Computed values

Calculations on a Sn atom (in C6H18N3Sn; bonded to 3 N, and to O of the surface) of the adsorbed product of the step O-H* + Sn(NMe2)4 → O-Sn(NMe2)3* + HNMe2 on Ge(100)-(2×1), with one OH and one H on each dimer, and every OH on the same side of the row (coverage 0.78 per nm²) with r2SCAN on r2SCAN+rVV10 geometries (remark: the product may have lower forms) yield a ground-state q_Bader(Sn) of 2.17 e.
Calculations on a nearest-neighbor Mg_{Ga}–Sn_{Ga} pair in zinc-blende gallium(III) arsenide (charge 0, atom: Sn with 4 As at 2.57 to 2.61 Å, part of the defect) with r2SCAN yield a Sn Bader charge q (ground state) of 0.81 e.